Calculated properties

## Pb8SSe3Te4 (No. 166)
GAM results
calculated minimum vertical band gap: 0.858 eV

## MgZnSe2 (No. 160), at a pressure of 6 GPa
GGA-PBEsol results
average volume per atom: 22 Å³/atom

## Mg6Zr2NbPb3 (C2/m)
MACE-MPA-0 (machine-learned potential) results
remark: without LO-TO splitting
ω_max(Γ): 255 1/cm

## CuCdAlS3 (No. 8), (001)-plane biaxial strain: +2%
GGA-PBEsol results
lowest q = 0 optical phonon frequency ν_opt (minus sign if imaginary): 60.88 1/cm

## Sn5SSe3Te (R3m), on the lattice of Ge5SSe3Te
r²SCAN results
mean distance to the closest neighbouring atom: 2.871 Å
average distance from the Sn site to its first coordination shell: 2.881 Å

## MgP2 (No. 33)
GGA-PBEsol results
bulk modulus K: 56 GPa

## KAlSe2 (No. 122)
r²SCAN results
density ρ: 3.242 g/cm³
mean distance to the closest neighbouring atom: 2.611 Å
cell length a: 7.214 Å
unit-cell parameter c: 8.819 Å
average distance from Al to its 4 nearest neighbors: 2.396 Å

## LuAl2N3 (No. 44)
GGA-PBEsol results
calculated minimum vertical band gap: 2.134 eV

## Mg2GeO4 (Fd-3m)
GW (G0W0@HSE06) results
calculated band gap: 6.7 eV
observed: Mg2GeO4 (spinel, Fd-3m): optical gap 5.1 eV (film, spectroscopic ellipsometry)

## Pb2MnTeO6 (No. 225)
PBEsol+U results
remark: not the ground state
average electron effective mass: 0.42 m₀

## PbSiTeO6 (P312)
SevenNet-0 (machine-learned potential) results
Voigt–Reuss–Hill shear modulus: 47.04 GPa
Young's modulus (Voigt–Reuss–Hill average): 122.9 GPa
elastic constant C11: 225.7 GPa
elastic constant C12: 96.63 GPa
elastic constant C13: 58.57 GPa
elastic constant C33: 126.0 GPa

## Nb2MoAl (P42/mmc)
HSEsol results
average volume per atom: 16 Å³/atom

## MgGeP2O8 (C2/m)
LDA results
average volume per atom: 10 Å³/atom

## Ga7Sb5As2 (No. 160), at a pressure of 2 GPa
PET-OMAD-S+D3(BJ) (machine-learned potential) results
average volume per atom: 25 Å³/atom

## Ge2Si3C3 (No. 6)
PET-OMat-S (machine-learned potential) results
ΔHf: 0.3 eV per atom

## RbAsS2 (Cc)
LDA results
average volume per atom: 29 Å³/atom

## Sb2O5 (No. 43), (001)-plane biaxial strain: +2%
r²SCAN results
cell length a: 9.206 Å
b lattice parameter: 18.62 Å
mean distance to the closest neighbouring atom: 1.919 Å

## A15 Mo3Pt
HSE results
remark: doubtful: it includes the strain energy of another functional's geometry
ΔHf: -0.1 eV per atom

## Zn2Cd2SSe2Te (No. 38)
GGA-PBEsol results
calculated band gap: 0.3 eV

## Cu3AsS4 (No. 215), uniaxially strained by -2% along [110]
PET-OMat-S (machine-learned potential) results
remark: without LO-TO splitting
ω_max(Γ): 312 1/cm

## InGa3Al2N6 (No. 25)
TASK results
harmonic mean of the directional hole effective masses: 0.710 m₀

## GeHf2C3 (No. 156)
r²SCAN-L results
ΔHf: -0.1 eV per atom

## TiAlC2 (No. 187)
PBEsol+SOC results
N(E) within ~0.2 eV of EF: 0.595 states/eV per atom

## CoNiB2 (Amm2)
r²SCAN results
cell length a: 2.972 Å
b lattice parameter: 2.894 Å
unit-cell parameter c: 7.208 Å
density ρ: 7.458 g/cm³
mean distance to the closest neighbouring atom: 1.930 Å
minimum first-shell distance around Co: 2.073 Å